First-principles data

crystal  symmetry  case  theory  remark  substitutional energy [eV]
N4 Nb1 Ta2 V1  P-6m2  Mn_V, 1 in every 4 substituted  r²SCAN  doubtful  2.06
As1 Bi1 Sr2 Zn1  P-1  Lu_Sr (3-fold site), 1 in every 12 substituted  GGA-PBEsol  -  0.70
Cs3 O4 Pt1  I4/mmm  N_O, 1 in every 16 substituted  BEEF-vdW  doubtful: it includes the strain energy of another functional's geometry  3.32
Al5 As6 Ga3 P2  R3m  Mg_Al (site 4 of 5), 1 in every 15 substituted  PET-OMAD-S (machine-learned potential)  -  0.62